First-principles data

Rh₃S₈ (R3̄), point defect Br_S (4-fold site), 1 out of 24 | PET-MAD-S 1.6 (machine-learned potential) | ΔE_sub 1.31 eV
AlMo₄Nb₂Ti (101̄0) surface (R3̄m), film thickness 3.9 Å | PET-OMat-S (machine-learned potential) | specific surface energy 2.26 J m-2